## AuAgNa₂S₂ (space group P-6m2, hexagonal)
DFT-PBEsol results
remark: doubtful: the cell is unstable against strain in DFT
single-crystal elastic constant C11: 74.26 GPa
single-crystal elastic constant C12: 129.0 GPa
single-crystal elastic constant C13: 18.04 GPa
single-crystal elastic constant C33: 34.39 GPa
single-crystal elastic constant C44: 10.98 GPa

## FeRuZrGe (space group F-43m, cubic)
SevenNet-0 (machine-learned potential) results
single-crystal elastic constant C11: 184.5 GPa
single-crystal elastic constant C12: 154.7 GPa
single-crystal elastic constant C44: -61.98 GPa

## Ti5In (space group P4/mmm)
PET-MAD-S 1.6 (machine-learned potential) results
single-crystal elastic constant C11: 87.67 GPa
single-crystal elastic constant C12: 124.8 GPa
single-crystal elastic constant C13: 82.21 GPa
single-crystal elastic constant C33: 136.8 GPa
single-crystal elastic constant C44: 56.42 GPa

## Al₃CuZn₂ (space group P-3m1, trigonal)
MACE-MPA-0 (machine-learned potential) results
remark: doubtful: the cell is unstable against strain in DFT
single-crystal elastic constant C11: 75.83 GPa
single-crystal elastic constant C12: 70.88 GPa
single-crystal elastic constant C13: 51.69 GPa
single-crystal elastic constant C33: 70.37 GPa
single-crystal elastic constant C44: -14.16 GPa

## PbNiO₃ (space group R-3, rhombohedral)
MACE-MPA-0 (machine-learned potential) results
single-crystal elastic constant C11: 61.04 GPa
single-crystal elastic constant C12: 22.72 GPa
single-crystal elastic constant C13: 13.50 GPa
single-crystal elastic constant C33: 32.58 GPa
single-crystal elastic constant C44: 0.28 GPa

## Nb₃V (space group Fm-3m, cubic)
MACE-MPA-0 (machine-learned potential) results
single-crystal elastic constant C11: 236.6 GPa
single-crystal elastic constant C12: 111.2 GPa
single-crystal elastic constant C44: -5.57 GPa

## Au3Cu2Sn (space group R32)
PET-OMat-S (machine-learned potential) results
remark: doubtful: the cell is unstable against strain in DFT
single-crystal elastic constant C11: 93.96 GPa
single-crystal elastic constant C12: 95.35 GPa
single-crystal elastic constant C13: 85.65 GPa
single-crystal elastic constant C33: 159.5 GPa
single-crystal elastic constant C44: 1.28 GPa

## SnMn₃As (space group P-4m2, tetragonal)
MACE-MPA-0 (machine-learned potential) results
remark: doubtful: it relaxed to a cell whose proportions differ from the given one's by over 8%
single-crystal elastic constant C11: 69.95 GPa
single-crystal elastic constant C12: 60.74 GPa
single-crystal elastic constant C13: 43.39 GPa
single-crystal elastic constant C33: 53.07 GPa
single-crystal elastic constant C44: -14.58 GPa
Γ-point frequency of the computational cell's topmost phonon branch: 273.1 1/cm

## MgPd2Ag (space group P4/mmm)
SevenNet-0 (machine-learned potential) results
remark: doubtful: it relaxed to a cell whose proportions differ from the given one's by over 8%
single-crystal elastic constant C11: 96.15 GPa
single-crystal elastic constant C12: 98.68 GPa
single-crystal elastic constant C13: 95.92 GPa
single-crystal elastic constant C33: 110.8 GPa
single-crystal elastic constant C44: 38.30 GPa

## CoSc₃ (space group P6₃/mmc, hexagonal)
DFT-PBEsol results
remark: doubtful: the cell is unstable against strain in DFT
single-crystal elastic constant C11: 64.48 GPa
single-crystal elastic constant C12: 77.47 GPa
single-crystal elastic constant C13: 75.60 GPa
single-crystal elastic constant C33: 110.9 GPa
single-crystal elastic constant C44: -50.47 GPa

## Ru₃MoTaTi (space group P3m1, trigonal)
DFT-PBEsol results
remark: doubtful: the cell is unstable against strain in DFT
single-crystal elastic constant C11: 355.6 GPa
single-crystal elastic constant C12: 247.5 GPa
single-crystal elastic constant C13: 195.2 GPa
single-crystal elastic constant C33: 377.2 GPa
single-crystal elastic constant C44: -37.60 GPa

## HgSnS₂ (space group P3m1, trigonal)
PET-OMAD-S (machine-learned potential) results
remark: doubtful: it relaxed to a cell whose proportions differ from the given one's by over 8%
single-crystal elastic constant C11: 76.63 GPa
single-crystal elastic constant C12: 21.58 GPa
single-crystal elastic constant C13: 5.22 GPa
single-crystal elastic constant C33: 21.42 GPa
single-crystal elastic constant C44: -2.26 GPa

## calcium thioaluminate (CaAl₂S₄) (space group P-42m, tetragonal)
DFT (LDA) results
single-crystal elastic constant C11: 57.91 GPa
single-crystal elastic constant C12: 54.90 GPa
single-crystal elastic constant C13: 28.55 GPa
single-crystal elastic constant C33: 71.44 GPa
single-crystal elastic constant C44: -7.87 GPa

## NbRb₃Se₄ (space group I-43m, cubic)
PET-OMat-S (machine-learned potential) results
remark: doubtful: the cell is unstable against strain in DFT
single-crystal elastic constant C11: 30.04 GPa
single-crystal elastic constant C12: 3.07 GPa
single-crystal elastic constant C44: -1.77 GPa

## VPt2Ga (space group Fm-3m)
DFT-PBEsol results
remark: doubtful: the cell is unstable against strain in DFT
single-crystal elastic constant C11: 141.7 GPa
single-crystal elastic constant C12: 246.0 GPa
single-crystal elastic constant C44: 63.06 GPa

## InSnAs (space group F-43m)
DFT-HSE06 results
remark: doubtful: the cell is unstable against strain in DFT
single-crystal elastic constant C11: 39.99 GPa
single-crystal elastic constant C12: 43.72 GPa
single-crystal elastic constant C44: -25.44 GPa

## Ti₂SSeTe₂ (space group P3m1, trigonal)
rVV10 results
remark: doubtful: the cell is unstable against strain in DFT
single-crystal elastic constant C11: 15.53 GPa
single-crystal elastic constant C12: 89.76 GPa
single-crystal elastic constant C13: 18.70 GPa
single-crystal elastic constant C33: 43.55 GPa
single-crystal elastic constant C44: 4.29 GPa

## GaYNa₂S₄ (space group I-4, tetragonal)
PET-OMAD-S (machine-learned potential) results
remark: doubtful: it relaxed to a cell whose proportions differ from the given one's by over 8%
single-crystal elastic constant C11: 62.42 GPa
single-crystal elastic constant C12: 25.51 GPa
single-crystal elastic constant C13: 25.15 GPa
single-crystal elastic constant C33: 17.09 GPa
single-crystal elastic constant C44: 8.70 GPa

## VYS₄ (space group I4₁/a, tetragonal)
PET-OMAD-S (machine-learned potential) results
single-crystal elastic constant C11: 105.8 GPa
single-crystal elastic constant C12: 62.01 GPa
single-crystal elastic constant C13: 58.08 GPa
single-crystal elastic constant C33: 97.11 GPa
single-crystal elastic constant C44: 16.73 GPa

## Ga₂LuGe₂ (space group I4/mmm, tetragonal)
DFT-PBEsol results
remark: doubtful: the cell is unstable against strain in DFT
single-crystal elastic constant C11: 95.86 GPa
single-crystal elastic constant C12: 76.90 GPa
single-crystal elastic constant C13: 53.10 GPa
single-crystal elastic constant C33: 126.1 GPa
single-crystal elastic constant C44: -2.20 GPa

## ZnCuPtW (space group F-43m, cubic)
PET-OMAD-S (machine-learned potential) results
remark: doubtful: the cell is unstable against strain in DFT
single-crystal elastic constant C11: 204.2 GPa
single-crystal elastic constant C12: 220.7 GPa
single-crystal elastic constant C44: 86.44 GPa

## SnTiCa₂O₆ (space group Fm-3m, cubic)
MACE-MPA-0 (machine-learned potential) results
single-crystal elastic constant C11: 310.5 GPa
single-crystal elastic constant C12: 93.38 GPa
single-crystal elastic constant C44: -312.1 GPa
Γ-point frequency of the computational cell's topmost phonon branch: 833.6 1/cm

## GaAl₃Cu₄Ge₄ (space group I4mm, tetragonal)
PET-OMat-S (machine-learned potential) results
single-crystal elastic constant C11: 74.96 GPa
single-crystal elastic constant C12: 78.89 GPa
single-crystal elastic constant C13: 68.15 GPa
single-crystal elastic constant C33: 148.4 GPa
single-crystal elastic constant C44: 6.74 GPa

## PbZn₂AuCa (space group I4mm, tetragonal)
DFT-HSE06 results
remark: doubtful: the k-mesh, or the interpolation on it, may be too coarse
single-crystal elastic constant C11: 30.26 GPa
single-crystal elastic constant C12: 67.42 GPa
single-crystal elastic constant C13: 58.82 GPa
single-crystal elastic constant C33: 55.66 GPa